Computed values

DFT (LDA) predicts that the calcium lanthanum niobium oxide Ca2LaNbO6 [R3, rhombohedral] (+1% biaxial strain in the (0001) plane) has an E_strain of 2.158 meV atom⁻¹ and a mean in-plane normal stress in the tension-positive convention of 2.607 GPa.

DFT-r2SCAN predicts that AlB2N3 [P-4m2] (+0.5% biaxial strain in the (001) plane) has an E_strain of 0.612 meV atom⁻¹ and a mean in-plane normal stress in the tension-positive convention of 3.204 GPa.

rVV10 predicts that Ca2AsPS6 [R3, rhombohedral] (+0.5% biaxial strain in the (0001) plane) has an E_strain of 0.322 meV atom⁻¹ and a mean in-plane normal stress in the tension-positive convention of 0.427 GPa.

TM gives GaIn4P2Sb3 [R3m, rhombohedral] (+1% biaxial strain in the (0001) plane) an E_strain of 1.744 meV atom⁻¹ and a mean in-plane normal stress in the tension-positive convention of 1.008 GPa.

mBEEF predicts that RbMgAgTe2 [I-4m2] (+0.5% uniaxial strain along [001]) has an E_strain of 0.059 meV atom⁻¹ and a uniaxial normal stress (compression negative) of 0.146 GPa.

CHGNet 0.3.0 (machine-learned potential) gives tin(IV) sulfide [Fd-3m, cubic] (-1.2% uniaxial strain along [001]) an E_strain of 0.158 meV atom⁻¹ and a uniaxial normal stress (compression negative) of -0.185 GPa.

DFT (LDA) predicts that AlIn2P2As [I-4m2, tetragonal] (-1.6% biaxial strain in the (001) plane) has an E_strain of 3.895 meV atom⁻¹ and a mean in-plane normal stress in the tension-positive convention of -1.651 GPa.

DFT-r2SCAN gives Mg4ZnO5 [Immm] (-3% biaxial strain in the (010) plane) an E_strain of 20.50 meV atom⁻¹ and a mean in-plane normal stress in the tension-positive convention of -12.36 GPa.